First-principles data

## BaMg$_{5}$Ga$_{2}$ (space group Immm, no. 71)
HSE12 results
D(E) averaged from about 0.2 eV below to about 0.2 eV above E$_{F}$: 0.340 states/eV per atom

## K2OsBr6 (space group C2/m)
optPBE-vdW results
D(E) averaged from about 0.2 eV below to about 0.2 eV above E$_{F}$: 0.644 states/eV per atom
spin polarization P close to the Fermi level: -99.83 %
maximum local spin moment: 1.427 Bohr magnetons